We ran HSE06 on r²SCAN geometries on a Zn atom (bonded to 4 O; to 5 O without the defect; 3.91 Å from the defect) at an O vacancy (charge +2; the missing O was bonded to 4 Zn; nearest metals Zn at 2.0 Å, Zn at 2.1 Å, Zn at 2.3 Å, Zn at 2.5 Å and Zn at 3.3 Å) in amorphous In-Zn mixed oxide with a molar In-to-Zn ratio of 1:5 (remark: such values missed their lab check; a learned potential made the glass; includes a lasting rearrangement of the glass) and found that its C_Q(⁶⁷Zn) is 21.8 MHz.
We ran LAK on r²SCAN geometries on a Zn atom (bonded to 4 O; 3.17 Å from the defect) at an O vacancy (charge +2; the missing O was bonded to 4 In; nearest metals In at 2.0 Å, In at 2.5 Å, In at 2.9 Å, In at 3.0 Å and Zn at 3.2 Å) in amorphous In-Zn oxide (In:Zn = 5:1) (remark: such values missed their lab check; a learned potential made the glass; includes a lasting rearrangement of the glass) and found that its C_Q(⁶⁷Zn) is 19.6 MHz.
When a Zn atom (bonded to 4 O at 1.93 to 1.98 Å) (the higher in coupling of 2 such) in amorphous phase of In-Ga-Zn-O with 1:2:1 cation stoichiometry (melt-quench model no. 7, without defects) is calculated with r²SCAN with semicore states (remark: such values missed their lab check; a learned potential made the glass), the C_Q(⁶⁷Zn) is 10.4 MHz.
We ran LAK on r²SCAN geometries on a Zn atom (bonded to 4 O; 3.88 Å from the defect) at an O vacancy with one H 2.8 Å away (charge -1; as H on metal; the missing O was bonded to 1 In, 1 Ga and 2 Zn; the metals nearest to the vacant site are Ga at 1.5 Å, In at 1.8 Å, Zn at 2.7 Å, Zn at 2.9 Å and Zn at 3.0 Å) in amorphous phase of In-Ga-Zn-O with 3:1:2 cation stoichiometry (remark: such values missed their lab check; a learned potential made the glass; it may ionize in a larger cell; metals trap two of the electrons, and in HSE06 such forms are almost never as stable as charge +1) and found that its C_Q(⁶⁷Zn) is 15.3 MHz.
We ran LAK on r²SCAN geometries on a Zn atom (bonded to 4 O; 3.66 Å from the defect) at interstitial H (charge -1; as a hydroxyl; nearest metals Zn at 2.5 Å, Zn at 2.6 Å, Ga at 2.6 Å, Zn at 2.7 Å and Zn at 3.0 Å) in amorphous In-Ga-Zn oxide (In:Ga:Zn = 5:1:6) (remark: such values missed their lab check; a learned potential made the glass; it may ionize in a larger cell; metals trap two of the electrons, and in HSE06 such forms are almost never as stable as charge +1; includes a lasting rearrangement of the glass) and found that its C_Q(⁶⁷Zn) is 25.2 MHz.
We ran HSE06 on r²SCAN geometries on a Zn atom (bonded to 4 O; 3.73 Å from the defect) (the lower in coupling of 2 such) at an O vacancy (charge 0; the missing O was bonded to 1 In, 1 Ga and 2 Zn; nearest metals Zn at 1.6 Å, Zn at 1.7 Å, In at 2.2 Å, Ga at 2.4 Å and Zn at 2.8 Å) in amorphous In-Ga-Zn oxide (In:Ga:Zn = 1:3:6) (remark: such values missed their lab check; a learned potential made the glass) and found that its C_Q(⁶⁷Zn) is 20.4 MHz.
When a Zn atom (bonded to 5 O; 2.71 Å from the defect) at interstitial H (charge +1; as a hydroxyl; nearest metals Zn at 2.3 Å, Zn at 2.4 Å, Ga at 2.6 Å, Zn at 2.7 Å and Zn at 3.1 Å) in amorphous Ga-Zn mixed oxide with a molar Ga-to-Zn ratio of 1:2 is calculated with LAK on r²SCAN geometries (remark: such values missed their lab check; a learned potential made the glass; includes a lasting rearrangement of the glass; the sign means little, as η is near 1), the C_Q(⁶⁷Zn) is 8.1 MHz.
We ran r2SCAN meta-GGA on a Zn atom (bonded to 4 O; 2.40 Å from the defect) at interstitial H (charge +1; as a hydroxyl; nearest metals Zn at 2.4 Å, Zn at 2.4 Å, Zn at 2.5 Å, Zn at 2.5 Å and In at 3.0 Å) in amorphous In-Zn mixed oxide with a molar In-to-Zn ratio of 1:3 (remark: such values missed their lab check; a learned potential made the glass; includes a lasting rearrangement of the glass; the sign means little, as η is near 1) and found that its C_Q(⁶⁷Zn) is -21.6 MHz and its quadrupole asymmetry parameter η is 1.